DFT results

substitutional S on the Si site with added H near the Si3N4/Si(001) interface, located in Si, interface 1 at a distance of 3.3 Å by HISS (remark: one site in one model; not checked against measurements) => hydrogen binding energy (positive when bound, relative to the free atom) for a charge-conserving reaction at q = +2 1.08 eV, hydrogen binding energy (positive when bound, relative to the free atom) for a charge-conserving reaction at q = +1 2.80 eV, E_b vs. free H atom (E_F = E_V of Si, positive if bound) 1.65 eV, energy gained on binding a free hydrogen atom when the Fermi level lies at silicon mid-gap 2.35 eV
β-Ga2O3, complex of Li substituting for Ga and S substituting for O (LiGa–SO), charge state +2, 6-fold coordinated Ga site and 4-fold coordinated O site, C1 symmetry but close to Cs by RPBE at r2SCAN's lattice => mean separation of the defect's sulfur atom from 2 neighbouring oxygen atoms 1.608 Å, minimum Li-O bond distance at the defect site 1.774 Å